DFT results

Crystal & Space group & Case & Method & Remark & Result & experiment \\
\hline
NO$_3$Sc$_4$ & #221 & - & r²SCAN & - & bulk modulus 199 GPa & - \\
C$_2$N$_2$Nb$_3$Ru & #156 & keeping the TaNb$_3$C$_2$N$_2$ lattice & r²SCAN & - & mean distance to the nearest neighbour 2.175 Å; mean distance from the Ru site to its 6 nearest neighbours 2.238 Å & - \\
C$_3$H$_9$ISn & #11 & - & HSE06+D3(BJ) & - & theoretical band gap 4.64 eV & - \\
Sc$_6$SiZn$_5$ & #65 & - & LDA & - & energy of formation -0.49 eV/atom & - \\
MnPt$_2$Sb & #139 & - & OFR2 & - & net moment 0.99 μB/atom & - \\
MnMoTi$_3$V$_3$ & #148 & - & HSE06 & - & density of states within about 0.4 eV of the Fermi level 0.682 states/eV per atom & - \\
tetragonal magnesium difluoride & - & +3% biaxial strain parallel to (110) & G0W0+BSE & - & binding energy of the lowest direct exciton 1.657 eV; energy of the lowest bright exciton 9.654 eV; refractive index at 589 nm with excitons 1.380 & unstrained MgF2 (P42/mnm): refractive index = 1.38 (approximate) \\
AlAsIn$_2$O$_6$ & #146 & - & AM05 & doubtful: it includes the strain energy of another functional's geometry & energy of formation -1.66 eV/atom & - \\